Calculated properties

compound & symmetry & case & functional & remark & result \\
\hline
fluorine substituting for oxygen in amorphous indium zinc oxide with In:Zn = 2:1 & - & O site originally coordinated by two Zn (2.07, 2.10 Å) and two In (2.17, 2.32 Å), Fermi level at the CBM, relative to ½F2 and ½O2 & DD-PBE0 & a learned potential made the glass; not checked against measurements; one site in one model; includes a lasting rearrangement of the glass & formation energy (charge -1) 1.00 eV \\
gas-phase reaction MoO2(tBu-amd)2 + NH3 → MoO2(NH2)(tBu-amd) + HtBu-amd & - & tBu-amd: N,N'-di-tert-butylacetamidinato & transition-state theory on ωB97M(2)//PBE0-D3(BJ) & not checked against measurements; the barrier from the reactants' complex may be much higher & log10 of the rate per molecule in s⁻¹ under 100 Pa of the co-reactant (200 °C) -7.6; log10 of the rate per molecule in s⁻¹ under 100 Pa of the co-reactant (300 °C) -6.0; log10 of the rate per molecule in s⁻¹ under 100 Pa of the co-reactant (400 °C) -4.8 \\
cubic Y2O3 & Ia-3 & interstitial O next to interstitial O, charge -2, atom: O with 4 Y at 2.16 to 2.23 Å and 6 O at 2.61 to 2.70 Å, part of the defect & HSE06 ΔSCF on r2SCAN geometries & such values missed their lab check & core-level O 1s binding-energy shift (relative to the perfect crystal) -1.36 eV \\
aqueous cleavage of the Zn-O bond of Zn(OH)(H2O)2-OSn(OH)3 (a cluster model of an oxide of In, Ga, Zn or Sn, such as IGZO or ITO) by HF with H3O⁺ & - & 1 M pre-complexed etchant, +3 explicit H2O, new metal-ligand bond forms first & LC-ωPBE-D3(BJ)/SMD//B3LYP-D4 & this method missed its lab check; the change with temperature is unreliable; the metal has fewer neighbors than in many solids, so may react far more easily than its film; the metal may hold too few waters; ωB97M-V's barriers on metals are below measured ones; forms with a further bridge, which can be much lower, were left out & log10 of the Eyring rate per bond in s⁻¹ (80 °C, 1 mol/L of preassociated etchant) 10.4 \\